DFT results

r2SCAN+rVV10 run on Li2Si2O5·10H2O [Cc] finished: energy of formation = -1.46 eV/atom